Simulation summary

Crystal; Method; Remark; Result
ZrSi (111) grown on YF3 (010); r²SCAN+rVV10; this method failed a lab check: work of separation; work per unit area to separate the interface into two free surfaces 0.808 J/m²
In (110) grown on ZrNi3 (10-10), coincidence cell 2; r²SCAN+rVV10; -; "work per unit area to separate the interface into two free surfaces 2.86 J/m²; minimum atom–atom distance between film and substrate 2.47 angstrom; contact potential difference -0.761 eV"
FePt (100) grown on Cu (111), coincidence cell 4; r²SCAN+rVV10; -; "work per unit area to separate the interface into two free surfaces 3.85 J/m²; minimum atom–atom distance between film and substrate 2.47 angstrom; contact potential difference -0.118 eV"
Pnma LaGaO3(001) on F-43m AlP(110); r²SCAN+rVV10; -; "work per unit area to separate the interface into two free surfaces 1.94 J/m²; minimum atom–atom distance between film and substrate 1.83 angstrom; interface dipole Δ -1.86 eV"
C2/c Ta2O5(110) on I4/mmm Ba4Sb2O(001); r²SCAN+rVV10; -; "work per unit area to separate the interface into two free surfaces 1.23 J/m²; minimum atom–atom distance between film and substrate 2.54 angstrom; interface dipole Δ -0.0814 eV"
FeAl6 (001) grown on ZrRu (110); r²SCAN+rVV10; -; "work per unit area to separate the interface into two free surfaces 3.40 J/m²; minimum atom–atom distance between film and substrate 2.42 angstrom; contact potential difference 0.343 eV"
Ge2ON2 (110) grown on Si (110); r²SCAN+rVV10; -; "work per unit area to separate the interface into two free surfaces 2.22 J/m²; minimum atom–atom distance between film and substrate 1.73 angstrom; interface dipole Δ -0.143 eV"
TiO2 (110) (brookite structure) with an In (101) overlayer; r²SCAN+rVV10; this method failed a lab check: a work of adhesion's change between two substrates; "reversible work per unit area to separate the interface into two free surfaces 0.580 J/m²; adhesion work (no more than twice the surface energy of the metal) 0.582 J/m²; equilibrium wetting angle θeq 82.7 °"
AlGaN2 (010) [wurtzite (10-10)] grown on NiWO4 (010); r²SCAN+rVV10; -; "work per unit area to separate the interface into two free surfaces 1.93 J/m²; minimum atom–atom distance between film and substrate 1.98 angstrom; interface dipole Δ 0.503 eV"
RuAl (110) grown on Ti2O (0001); r²SCAN+rVV10; -; "work per unit area to separate the interface into two free surfaces 5.21 J/m²; minimum atom–atom distance between film and substrate 2.32 angstrom; contact potential difference 0.115 eV"
PrScO3 (100) grown on GaAs (110); r²SCAN+rVV10; -; "work per unit area to separate the interface into two free surfaces 1.40 J/m²; minimum atom–atom distance between film and substrate 1.91 angstrom; interface dipole Δ -1.32 eV"
ZnGeAs2 (100) grown on Cu2ZnSnS4 (100); r²SCAN+rVV10; -; "work per unit area to separate the interface into two free surfaces 1.76 J/m²; minimum atom–atom distance between film and substrate 2.33 angstrom; interface dipole Δ -0.197 eV"
SrMg2Sb2 (10-11) grown on rhombohedral CuAlO2 (11-20), coincidence cell 2; r²SCAN+rVV10; -; "work per unit area to separate the interface into two free surfaces 1.10 J/m²; minimum atom–atom distance between film and substrate 2.03 angstrom; interface dipole Δ -0.0936 eV"
Pm-3m ZrRh3(100) on P63/mmc NiSb(10-10), fit 3; r²SCAN+rVV10; -; "work per unit area to separate the interface into two free surfaces 3.14 J/m²; minimum atom–atom distance between film and substrate 2.51 angstrom; contact potential difference 0.00879 eV"
P63/mmc Be(0001) on P-3c1 Mg4Nb2O9(0001); r²SCAN+rVV10; this method failed a lab check: work of separation; work per unit area to separate the interface into two free surfaces 0.496 J/m²
YPd3 (100) grown on Nb3B2 (100), coincidence cell 3; r²SCAN+rVV10; -; "work per unit area to separate the interface into two free surfaces 4.39 J/m²; minimum atom–atom distance between film and substrate 2.11 angstrom; contact potential difference 1.28 eV"